When gaseous HOBr⁻ (doublet, in loosely held pieces, anion of: hypobromous acid) is calculated with ωB97X-D3(BJ), the Hirshfeld charge of the oxygen atom is -0.28 e, the Hirshfeld charge of the hydrogen atom is 0.09 e, the Hirshfeld charge of the bromine atom is -0.81 e, the Hirshfeld spin on O is 0.96, the Hirshfeld spin on H is 0.04 and the Hirshfeld spin on Br is 0.00. When gaseous ClO⁺ (triplet, cation of: chlorine monoxide) is calculated with ωB97X-D3(BJ), the Hirshfeld charge of the oxygen atom is 0.22 e, the Hirshfeld charge of the chlorine atom is 0.78 e, the Hirshfeld spin on O is 1.08 and the Hirshfeld spin on Cl is 0.92. When gaseous HOCl (name: hypochlorous acid) is calculated with ωB97X-D3(BJ), the Hirshfeld charge of the oxygen atom is -0.20 e, the Hirshfeld charge of the hydrogen atom is 0.19 e and the Hirshfeld charge of the chlorine atom is 0.01 e. When gaseous Hacnac⁻ (doublet, anion of: 4-methylamino-3-penten-2-one) is calculated with ωB97X-D3(BJ) (remark: more diffuse functions might bind the anion more; the ion is at best metastable), the Hirshfeld charge of the oxygen atom is -0.41 e, the lowest Hirshfeld group spin population ρ_s(CH3) is 0.04, the highest Hirshfeld spin population among the CH3 groups is 0.09, the lowest Hirshfeld spin population on one C atom that bears no H is 0.20, the highest Hirshfeld spin population on one C atom that bears no H is 0.36 and the integrated spin density on the NH fragment (Hirshfeld partitioning) is 0.08. When gaseous 4-MeOC6H4NH2⁻ (doublet, in loosely held pieces, anion of: 4-methoxyaniline) is calculated with ωB97X-D3(BJ) (remark: the ion is at best metastable), the Hirshfeld charge of the oxygen atom is -0.41 e and the Hirshfeld spin on O is 0.00. When gaseous dmap⁺ (singlet, rearranged, cation of: 1-dimethylamino-2-propoxyl radical) is calculated with ωB97X-D3(BJ), the Hirshfeld charge of the oxygen atom is -0.23 e and the Hirshfeld charge of the nitrogen atom is 0.04 e. We ran ωB97X-D3(BJ) on gaseous c-C2H4O⁻ (doublet, rearranged, anion of: ethylene oxide) (remark: the ion is at best metastable) and found that its Hirshfeld charge of the oxygen atom is -0.54 e and its Hirshfeld spin on O is 0.22.